* hydroxylated α-Al<sub>2</sub>O<sub>3</sub>(0001) surface with 15.3 bridging OH groups per nm², Zr atom (in a molecule with no bond to the surface; bonded to 3 N and 5 C) of intact adsorbed ZrCp(NMe2)3, adsorbed at a surface density of 0.73 × 10¹⁴ per cm²: r²SCAN+rVV10 shortest bond length Zr-N 2.07 Å, longest bond length Zr-N 2.11 Å, shortest bond length Zr-C 2.52 Å, longest bond length Zr-C 2.56 Å, height above the adsorbate-free surface's top heavy atom 3.8 Å